{"compound": "Pb₂SeTe", "space_group": "#166", "system": "(112̄0) surface plane, 8.8 Å thick film", "method": "HSE06@PBE", "electron affinity χ [eV]": 3.6}
{"compound": "Ga₃AlP₂As₂", "space_group": "#160", "system": "(112̄0) surface plane, 5.9 Å thick film", "method": "r2SCAN meta-GGA", "ionization potential [eV]": 5.5}
{"compound": "Hg", "space_group": "#191", "system": "(112̄0) surface plane, 5.6 Å thick film", "method": "DFT (PBEsol)", "electron affinity χ [eV]": 3.8}
{"compound": "InGaS₂", "space_group": "#186", "system": "neutral antisite Ga on the In sublattice (Ga_In), referenced to the elemental phases, 32 atoms per supercell, biaxial ε_∥ = +1.5% in (0001)", "method": "r2SCAN+D4", "remark": "doubtful: it includes the strain energy of another functional's geometry", "formation energy [eV]": -0.2}
{"compound": "pyrochlore La₂Ti₂O₇", "space_group": "#227", "system": "Sr atom occupying a La lattice site (Sr_La), substituted fraction x = 1/8", "method": "DFT (PBE)", "remark": "doubtful: the moment doesn't fit the electron count, so bands are partly filled on this k-mesh", "net spin magnetisation per cell [μB]": 0.568, "maximum atom-resolved spin moment [μB]": 0.050}
{"compound": "IrAgSi₂", "space_group": "#31", "system": "(100) surface plane, 3.6 Å thick film", "method": "rev-vdW-DF2", "remark": "doubtful: it includes the strain energy of another functional's geometry", "surface energy [J m-2]": 1.2}
{"compound": "β-GaS", "space_group": "#194", "method": "r2SCAN meta-GGA", "remark": "doubtful: it includes the strain energy of another functional's geometry", "formation energy per atom [eV/atom]": -0.8, "expt.": "formation enthalpy -46.4 kcal/mol (298 K, combustion calorimetry)"}
{"compound": "Se2S", "space_group": "C2", "method": "PBE+D3(BJ)", "ΔH_mix from the P3121 end members Se and S [meV atom⁻¹]": 22.28}